compound & symmetry & system & functional & isotropic hyperfine parameter A$_{iso}$ of ¹⁴N [MHz] & ¹⁴N anisotropic hyperfine constant b (A∥ = a + 2b) [MHz] & C$_{Q}$(¹⁴N) [MHz] & electric field gradient asymmetry parameter & ∫(ρ↑ − ρ↓) dV over the atom's Voronoi cell [electrons] & N$_{s}$↑ − N$_{s}$↓ in the atom's PAW sphere [electrons] \\
\hline
wurtzite AlN & P6$_{3}$mc, hexagonal & $\mathrm{V_{Al}}$-$\mathrm{Y_{Al}}$, charge 0, spin 3/2, about Cs symmetry, nucleus: N with 2 Al at 1.82 Å and 1 Y at 2.16 Å, 3.29 Å from the atom with the most spin & HSE06 & 7.93 & 11.6 & 6.22 & 0.37 & 0.787 & 0.018 \\